Computed values

[r²SCAN+rVV10 with HSE06 band edges] P2/c ZnWO4(110) on R3m CsGeI3(11-20): valence band discontinuity ΔE_v (positive if higher in ZnWO₄) = -3.54 eV, conduction band discontinuity ΔE_c (positive if higher in ZnWO₄) = -0.258 eV
[r²SCAN+rVV10 with HSE06 band edges] PtO₂(110) on top of TaON(111̄): valence band discontinuity ΔE_v (positive if higher in PtO₂) = -0.0110 eV, conduction band discontinuity ΔE_c (positive if higher in PtO₂) = -0.975 eV
[r²SCAN+rVV10 with HSE06 band edges] Ar(110) on top of Bi₂O₂Se(103): valence band discontinuity ΔE_v (positive if higher in Ar) = -5.65 eV, conduction band discontinuity ΔE_c (positive if higher in Ar) = 3.81 eV
[r²SCAN+rVV10 with HSE06 band edges] Pmc21 AlInN2(010) [wurtzite (10-10)] on Pnma LaCrO3(110): valence band discontinuity ΔE_v (positive if higher in AlInN₂) = 0.650 eV, conduction band discontinuity ΔE_c (positive if higher in AlInN₂) = -1.24 eV